crystal  space group  system  method  result
HgBeTe2  Pna21  start: r²SCAN  GW (G0W0 from r²SCAN)  calculated band gap 2.16 eV
double perovskite TiMnLa<sub>2</sub>O<sub>6</sub>  -  -  r²SCAN+U  net magnetic moment μ 0.00 μB per atom